Computed values

Task: estimate the rev-vdW-DF2 result for an adatom of Se on the Se face on free-standing monolayer WSSe (Janus 2H) (remark: not checked against measurements).
Answer: E^f[X^0] with μ_Se fixed at bulk elemental Se 1.46 eV